Calculated properties

Task: estimate the r2SCAN+D3(BJ) result for a neutral Sn-on-Te antisite defect (next to 2 Hf and 1 Sn) in HfSnSe2Te2 (Pm) (24-atom cell, chemical potentials of the pure elements).
Answer: formation energy 0.7 eV

Q: What does PBEsol give for LiAgCo2O4 (C2/m)?
A: The G_VRH is 26.05 GPa, the VRH-averaged elastic modulus E is 73.76 GPa, the Poisson's ratio (Voigt–Reuss–Hill average) is 0.416, the vL (polycrystal) is 5.231 km/s, the transverse acoustic velocity vT in polycrystalline form is 1.988 km/s and the ΘD (elastic) is 318.8 K.

Task: estimate the RPBE result for a (100) film of Pt2GeSi (about 7 Å thick (on the ordered crystal's own axes), with Ta for the outermost Ge).
Answer: work function φ 4.2 eV

Q: What does r2SCAN+D3(BJ) give for Se at the S position (site 4 of 6) in PdTiMoS6 (Cm) (on 1 of 18 sublattice sites)?
A: The unit-cell parameter a is 11.68 Å, the unit-cell parameter b is 3.177 Å, the length of lattice vector c is 9.781 Å, the mean dopant–neighbour distance over the 3 closest atoms is 2.626 Å and the volumetric strain based on volume per atom is 0.787 %.

Task: estimate the HSE06 result for CuAlHfTiO6 (R3).
Answer: calculated band-gap energy 2.4 eV

Q: What does revTPSS give for a neutral Y-on-Sn antisite defect in cubic YSn3 (32-site supercell)?
A: The mean density of states in a window of roughly ±0.4 eV centred on EF is 0.550 states/eV per atom.

Task: estimate the HSEsol result for YSc2InN4 (I-4m2).
Answer: calculated minimum direct band gap 1.756 eV

Q: What does rev-vdW-DF2 give for RbCdBr3 (Pm-3m)?
A: The bulk modulus B0 is 28 GPa.